| formula | system | method | remark | nuclear quadrupole coupling constant C_Q of ¹⁷O [MHz] |
|---|---|---|---|---|
| amorphous InGaZnO₄ generated with a cooling rate of 3 K/ps | O atom (bonded to 1 In, 1 Ga and 2 Zn; 3.57 Å from the defect) at an O vacancy (charge 0; the missing O was bonded to 1 In, 1 Ga and 2 Zn; nearest metals Zn at 1.4 Å, Zn at 1.7 Å, In at 2.3 Å, Ga at 2.7 Å and Ga at 3.1 Å) | LAK on r2SCAN geometries | such values missed their lab check; a learned potential made the glass; includes a lasting rearrangement of the glass | -3.86 |